Computed values

Task: estimate the SCAN+rVV10 result for Sb4TeSe3Br4 (P3m1, No. 156).
Answer: volume 30.8 Å³/atom